Simulation summary

At the PBEsol level, Pd₇PbSb₂ in #69 (keeping the Pd₇PbAs₂ lattice) shows an optical reflectance for 589 nm light of 63.33 %, a refractive index at a wavelength of 589 nm of 2.012, an optical extinction coefficient at a wavelength of 589 nm of 3.588, a refractive index at a wavelength of 193 nm of 1.571 and an optical extinction coefficient at a wavelength of 193 nm of 1.627.

According to PBEsol, Mn₂FePtPd₂ in #99 (remark: not the ground state) has an optical reflectance for 589 nm light of 54.90 %, an optical extinction coefficient at a wavelength of 589 nm of 3.237, a refractive index at a wavelength of 193 nm of 1.054 and an optical extinction coefficient at a wavelength of 193 nm of 1.774.

At the PBEsol level, ZrAgGe in #129 shows an optical reflectance for 589 nm light of 47.51 %, a refractive index at a wavelength of 589 nm of 3.528, an optical extinction coefficient at a wavelength of 589 nm of 2.526, a refractive index at a wavelength of 193 nm of 1.553 and an optical extinction coefficient at a wavelength of 193 nm of 2.383.

At the PBEsol level, YLuTi₂O₆ in #164 (keeping the YLuAl₂O₆ lattice) shows an optical reflectance for 589 nm light of 22.23 %, a refractive index at a wavelength of 589 nm of 1.319, an optical extinction coefficient at a wavelength of 589 nm of 1.186, a refractive index at a wavelength of 193 nm of 2.433 and an optical extinction coefficient at a wavelength of 193 nm of 0.752.

At the PBEsol level, TiRuPd₂Si₅ in #156 shows an optical reflectance for 589 nm light of 51.89 %, a refractive index at a wavelength of 589 nm of 3.122, an optical extinction coefficient at a wavelength of 589 nm of 2.994, a refractive index at a wavelength of 193 nm of 1.694 and an optical extinction coefficient at a wavelength of 193 nm of 2.455.

At the PBEsol level, TaPt in #221 shows an optical reflectance for 589 nm light of 81.98 % and an optical extinction coefficient at a wavelength of 589 nm of 3.484.

At the PBEsol level, Co₃Pt₂PdNi₂ in #47 shows an optical reflectance for 589 nm light of 71.50 %, a refractive index at a wavelength of 589 nm of 2.585, a refractive index at a wavelength of 193 nm of 1.209 and an optical extinction coefficient at a wavelength of 193 nm of 1.704.

According to B3LYP, ordered BaMgSi₀.₅Ge₀.₅ in #26 has an optical reflectance for 589 nm light of 46.83 %, a refractive index at a wavelength of 589 nm of 4.744, an optical extinction coefficient at a wavelength of 589 nm of 1.641, a refractive index at a wavelength of 193 nm of 0.966 and an optical extinction coefficient at a wavelength of 193 nm of 2.025.